With HISS, we obtain for Mg3Zn4O7 [#160] (biaxially strained by +3% in the (0001) plane) a calculated smallest direct gap of 3.806 eV. Calculations on Ta3TiN2 [#156] with PBEsol+DMFT yield a largest lasting moment of a d shell in the paramagnet of 0.043 μB, a largest instantaneous moment of a d shell of 1.488 μB and a mass enhancement of the quasiparticles of 1.040. With r2SCAN+D3(BJ), we obtain for BaAu2BAs [#107] a volume of 23.3 Å³/atom. Calculations on InAl2PAs2 [P3m1] (+2% uniaxial strain along [0001], other dimensions held) with r2SCAN meta-GGA yield a mean distance to the nearest neighbour of 2.466 Å, a shortest distance from In to its first shell of neighbours of 2.579 Å and a longest distance from In to its first shell of neighbours of 2.668 Å. With HSE12, we obtain for hexagonal diamond Si [#194] ([0001] axis strained uniaxially by -0.5%) a lowest optical phonon at the zone centre (negative if imaginary) of 109.9 cm⁻¹. Calculations on V6NiPt [#200] with GGA-PBEsol yield a density of states within about 0.2 eV of the Fermi level of 1.378 states/eV per atom, a shear modulus (Hill average) of 106.7 GPa, a Young's modulus (Hill average) of 276.9 GPa, an elastic constant C11 of 418.1 GPa, an elastic constant C12 of 133.4 GPa and an elastic constant C44 of 87.83 GPa. With GGA-PBEsol, we obtain for wurtz-stannite Ag2CdSiS4 (shear strain of +3.6% between the [010] and [100] directions) an energy relative to the unstrained cell of 1.381 meV/atom and a shear stress of 0.572 GPa. Calculations on ordered Ga0.25Al0.75As0.75Sb0.25 [#156] with HSE06 hybrid DFT yield a calculated smallest direct gap of 0.888 eV. Calculations on ZrTa2Pd3Zn6 [#44] with GGA-PBEsol yield a density of states within about 0.4 eV of the Fermi level of 0.316 states/eV per atom. Calculations on KMgZnBO3Br2 [#146] with SevenNet-0 (machine-learned potential) yield an energy of mixing from KZn2BO3Br2 and KMg2BO3Br2 in the R32 structure of 0.923 meV/atom. Calculations on AgCu2Bi [#59] (with the lattice vectors of InCu2Bi) with r2SCAN meta-GGA yield a density of states within about 0.2 eV of the Fermi level of 0.430 states/eV per atom. With SOGGA, we obtain for NaLiCoSnO4 [P2/m] a density of states within about 0.4 eV of the Fermi level of 0.368 states/eV per atom, a spin polarisation near the Fermi level of -87.60 % and a largest spin moment on one atom of 2.555 μB. With GW (G0W0@HSE06), we obtain for ordered In0.25Al0.75P0.5As0.5 [#35] (with the lattice vectors of InAl3P2Sb2) a calculated smallest direct gap of 1.897 eV. Calculations on NbVPt8 [Cmmm] with GGA-PBEsol yield a volume of 15.0 Å³/atom. Calculations on ordered Rb1.5K0.5S [#115] with GGA-PBEsol yield a bulk modulus of 18 GPa. With PET-OMat-S (machine-learned potential), we obtain for HfMoZrCN2 [Cmcm] a volume of 11.6 Å³/atom.